DFT results

SrMnGe in P4/nmm, #129, (001) slab; r2SCAN (remark: on (001), C next to Sr, H to Ge and Sr); barrier to splitting adsorbed CH4 in r2SCAN: 1.35 eV; barrier to splitting gaseous CH4 in r2SCAN: 1.25 eV; transition-state energy for splitting CH4 in r2SCAN: 1.25 eV
MgNiAl6V8O32 in R3; HSE06; calculated band gap: 2.54 eV
Cs2CaZrO4 in P2/c, #13, (100) slab; band alignment in G0W0 (on r²SCAN's bands); ionisation energy by G0W0 at the most stable face: 3.07 eV; electron affinity by G0W0: -1.62 eV
KNa3Ni8Co4O16 in Cmmm; r²SCAN+U+rVV10; energy of formation: -1.32 eV per atom
Cs2PdSb2 in Cmcm, #63; r²SCAN+rVV10; density: 5.53 g/cm³; energy above competing phases: 159 meV/atom; cohesive energy: 2.77 eV/atom; states at Fermi level: 0.85 per eV per atom
NdMnTi2O6 in P4_2/nmc, #137; r2SCAN (remark: 4f moments left out; the magnetic order is undecided); largest atomic moment: 4.11 μB; magnetisation: 0.10 T; size of the spin polarisation at Fermi level: 94 %; lead of parallel spins over the best other order: -5 meV per magnetic atom
Li2HfO3 in C2/c, #15, (10-1) slab; r2SCAN; surface energy: 1.05 J/m²
PdGa15O17F15 in P2, #3, (102) slab; r²SCAN+rVV10 (remark: from the mean of two faces 0.7 eV apart); semilocal ionisation energy: 7.54 eV; semilocal electron affinity: 6.58 eV
HfTi3N4 in Cmmm, (201) surface; r2SCAN; surface energy: 1.50 J/m²
TiSnO2F4 in P-1; r²SCAN+rVV10; net moment: 0.00 μB per atom
Nb3WOs in R-3m, (11-26) surface; r2SCAN; work function: 3.93 eV
NaNd2Co2Si2 in I4/mmm, #139; r²SCAN+rVV10; bulk modulus: 33 GPa